Computed values

compound	symmetry	case	theory	surface energy [J/m2]
PtTeCl2	P-1	(001) surface	r2SCAN+rVV10	0.2